Calculated properties

When CdBa2Ca2Pd3O8 (space group P4/mmm) is calculated with MACE-MPA-0 (machine-learned potential), the V/N is 16 Å³/atom.